Simulation summary

compound  space group  case  theory  result
La2CoSi  R3m, rhombohedral  neutral silicon self-interstitial, supercell size: 28 atoms  DFT (r2SCAN)  average DOS within approximately ±0.4 eV of the Fermi level 1.040 states/eV per atom
Hf6B3N2  C2/m, monoclinic  -  PET-OMat-S (machine-learned potential)  K0 181 GPa
FeCo3Pd3  Imm2, orthorhombic  -  DFT (LDA)  average DOS within approximately ±0.2 eV of the Fermi level 0.868 states/eV per atom; degree of spin polarisation around EF -67.33 %; largest local spin magnetic moment μ_spin 2.829 Bohr magnetons
TaTi2O6  P42/mnm, tetragonal  (001) slab, 17.9 Å thick layer  DFT (r2SCAN)  net spin moment 0.0 Bohr magnetons per atom